Simulation summary

In3Ga2PAs4 (space group Cm), Ga_In^0 (next to 2 As and 2 P), simulation box of 30 atoms | DFT-LDA | calculated gap between filled and empty levels: 0.055 eV
Cr5S8 (space group C2/m) | DFT (r2SCAN) (remark: not the ground state; doubtful: the cells may be in different spin or electronic states, so their differences needn't come from the stated change) | density of states within about 0.4 eV of the Fermi level: 0.311 states/eV per atom | spin polarisation near the Fermi level: 44.99 %